{"compound": "reaction MoO2F2(g) + H2O(g) → Mo(s) + 3/2 O2(g) + 2 HF(g)", "method": "RPBE//rev-vdW-DF2", "remark": "this method missed its lab check, putting depositions too far uphill", "reaction energy from total electronic energies [eV]": 7.80, "free energy of reaction, ΔG_r, at 200 °C and a partial pressure of 1 bar for each gas [eV]": 6.83, "free energy of reaction, ΔG_r, at 300 °C and a partial pressure of 1 bar for each gas [eV]": 6.64, "free energy of reaction, ΔG_r, at 400 °C and a partial pressure of 1 bar for each gas [eV]": 6.45}
{"compound": "reaction Ru(cod)(CO)3(g) + 8 HCOOH(g) → Ru(s) + 19 CO(g) + 14 H2(g)", "system": "cod: 1,5-cyclooctadiene", "method": "RPBE//rev-vdW-DF2", "remark": "this method missed its lab check, putting depositions too far uphill", "reaction energy from total electronic energies [eV]": 19.12, "free energy of reaction, ΔG_r, at 200 °C and a partial pressure of 1 bar for each gas [eV]": -0.79, "free energy of reaction, ΔG_r, at 300 °C and a partial pressure of 1 bar for each gas [eV]": -4.14, "free energy of reaction, ΔG_r, at 400 °C and a partial pressure of 1 bar for each gas [eV]": -7.51}